Calculated properties

Q: What does PET-MAD-S 1.6 (machine-learned potential) give for zincblende SnTe?
A: The heat of formation is 0.03 eV per atom.
Experiment gives SnTe (Fm-3m) a formation enthalpy of -14.5 kcal/mol (298 K).

Task: estimate the WC result for MoNb2O8 in C2/m (remark: doubtful: it includes the strain energy of another functional's geometry).
Answer: heat of formation -2.43 eV per atom

Q: What does hybrid DFT (HSE06) give for ZnTa2C in R-3m?
A: The heat of formation is -0.48 eV per atom.

Q: What does rVV10 give for MnGeBr4 in C2/m?
A: The heat of formation is -0.94 eV per atom.

Q: What does hybrid DFT (HSE06) give for CdPb3Se4 in Amm2 (remark: doubtful: it includes the strain energy of another functional's geometry)?
A: The heat of formation is -0.53 eV per atom.

Q: What does r2SCAN+D3(BJ)-ATM give for C7H6ClN3O4S2 in P1 (remark: doubtful: the cell isn't fully relaxed)?
A: The heat of formation is -0.36 eV per atom.

Task: estimate the MS1 result for Al2ZnMgIr4 in I4/mmm.
Answer: heat of formation -0.63 eV per atom

Q: What does PET-MAD-S 1.6 (machine-learned potential) give for AlIn3Sb2As2 in P3m1?
A: The heat of formation is -0.30 eV per atom.

Q: What does DFT (PBEsol) give for Pb2SnZnSe4 in P4/mmm?
A: The heat of formation is -0.40 eV per atom.

Q: What does r2SCAN+D3(BJ) give for HfSn2Se6 in C2/m?
A: The heat of formation is -0.78 eV per atom.

Q: What does DFT-LDA give for TiPtGe in P4/nmm (remark: doubtful: it includes the strain energy of another functional's geometry)?
A: The heat of formation is -0.53 eV per atom.

Task: estimate the PET-OMat-S (machine-learned potential) result for GaInLi2Y4 in R-3m.
Answer: heat of formation -0.33 eV per atom

Q: What does rev-vdW-DF2 give for WTe3Se8 in R-3m?
A: The heat of formation is -0.04 eV per atom.

Q: What does DFT (PBEsol) give for Zn3BeTe3S in R3m?
A: The heat of formation is -0.46 eV per atom.

Q: What does hybrid DFT (HSE06) give for Fe4Sc2SiGeC2 in Amm2?
A: The heat of formation is 0.08 eV per atom.

Q: What does DFT (PBEsol) give for ScCo in Cmcm?
A: The heat of formation is -0.26 eV per atom.

Q: What does SCAN give for Si13C in Imm2 (remark: doubtful: it includes the strain energy of another functional's geometry)?
A: The heat of formation is 0.09 eV per atom.

Q: What does optB86b-vdW give for Au3RhHf2 in P4mm?
A: The heat of formation is -0.71 eV per atom.

Task: estimate the DFT-LDA result for Au2PbBaAs2 in P-3m1 (remark: doubtful: it includes the strain energy of another functional's geometry).
Answer: heat of formation -0.49 eV per atom

Q: What does vdW-DF-cx give for Al3In4As6Sb in R3m (remark: doubtful: it includes the strain energy of another functional's geometry)?
A: The heat of formation is -0.26 eV per atom.

Q: What does DFT (r2SCAN) give for CuIr2Zr3 in P4/mmm?
A: The heat of formation is -0.67 eV per atom.

Task: estimate the DFT (PBEsol) result for Fe2Co7Pd3 in Cm.
Answer: heat of formation 0.06 eV per atom

Q: What does DFT (PBEsol) give for CaAu5Ga2 in Immm?
A: The heat of formation is -0.38 eV per atom.

Q: What does DFT-LDA give for CoTaBaO6 in P312 (remark: doubtful: it includes the strain energy of another functional's geometry)?
A: The heat of formation is -2.34 eV per atom.